First-principles data

O substituting for N (site 2 of 4) in Hf6TiN7 (R-3m) (14.3% O) was studied in rSCAN, where its average DOS within approximately ±0.4 eV of the Fermi level equals 0.332 states/eV per atom. Within HSE06, the (100) face of orthorhombic Rb₂CuTaS₄ (rubidium copper tantalum sulfide) (Fddd) (5.5 Å film) is found to have a computed band gap of 1.49 eV. the (010) orthorhombic Mo-Ag compound Mo₆Ag surface (Fmmm) (11.0 Å film) was studied in BEEF-vdW (remark: doubtful: it includes the strain energy of another functional's geometry), where its surface energy per unit area equals 2.44 J m⁻². A neutral Sn vacancy (VSn) (site 2 of 2) in tetragonal Pd-Ga-Sn compound Pd₉GaSn₂ (I4mm) (24-atom cell, from the pure elements) was studied in r2SCAN+SOC (remark: doubtful: it includes the strain energy of another functional's geometry), where its energy of formation equals 3.05 eV.